First-principles data

Calculations on interstitial H in amorphous In-Ga-Zn oxide (In:Ga:Zn = 1:3:2) (mean over sites) with hybrid DFT (HSE06) (remark: a learned potential made the glass; not checked against measurements; leaves out levels buried in the valence band, so may be too shallow; some of its traps are shallow in r2SCAN, and may ionise in a larger cell) yield a filled Kohn-Sham defect level relative to the conduction band minimum (charge -1, as a hydroxyl beside two trapped electrons) of -1.28 eV.